ZrW2SSe5 in Cm / TM (remark: doubtful) / density of states within about 0.2 eV of the Fermi level 0.269 states/eV per atom
1T-titanium diselenide in P3̄m1 / HSE06+D3(BJ) / density of states within about 0.2 eV of the Fermi level 0.102 states/eV per atom
Pb₃Si₂C₃ in Fmm2 / DFT (r2SCAN) / density of states within about 0.2 eV of the Fermi level 0.569 states/eV per atom
V₂MoCr in Fm3̄m, under uniaxial strain of +0.75% in the [110] direction / DFT (LDA) / density of states within about 0.2 eV of the Fermi level 0.732 states/eV per atom / mean Fermi velocity 5.762 10⁵ m/s / energy relative to the unstrained cell 0.407 meV/atom / uniaxial stress, positive in tension 1.268 GPa
Cu₂As in Immm / DFT (LDA) / density of states within about 0.2 eV of the Fermi level 0.272 states/eV per atom / mean Fermi velocity 8.229 10⁵ m/s
Ta₄CuAu₂ in Cmmm / SOGGA / density of states within about 0.2 eV of the Fermi level 0.743 states/eV per atom
Pd₂AuSn₂ in P3m1, at 3 GPa / hybrid DFT (HSE06) / density of states within about 0.2 eV of the Fermi level 0.268 states/eV per atom
NbTaS3Se in P3m1 / r²SCAN-L / density of states within about 0.2 eV of the Fermi level 0.604 states/eV per atom
TaMoW2 in Fm-3m, on the lattice of TaNbW2 / hybrid DFT (HSE06) / density of states within about 0.2 eV of the Fermi level 0.305 states/eV per atom / mean Fermi velocity 9.043 10⁵ m/s
NbNiB in P6̄2m / HISS (remark: doubtful: the average over energy may be far from the value at the Fermi level itself, and can even change the other way) / density of states within about 0.2 eV of the Fermi level 0.176 states/eV per atom
Ti₂In₂N in R3̄m / DFT (PBEsol) / density of states within about 0.2 eV of the Fermi level 0.529 states/eV per atom / shear modulus (Hill average) 57.88 GPa / Young's modulus (Hill average) 148.7 GPa / elastic constant C11 189.7 GPa / elastic constant C12 45.10 GPa / elastic constant C13 88.23 GPa
Y₂Pt₃Si in R3̄m, in the Y₂Rh₃Si lattice / DFT (PBEsol) / density of states within about 0.2 eV of the Fermi level 0.435 states/eV per atom / Drude plasma energy (mean over directions) 4.721 eV / Drude plasma energy (in the basal plane) 3.721 eV / Drude plasma energy (along c) 6.259 eV / resistivity times mean free path, ρλ (mean over directions) 13.76 10⁻¹⁶ Ω m² / resistivity times mean free path, ρλ (in the basal plane) 19.64 10⁻¹⁶ Ω m²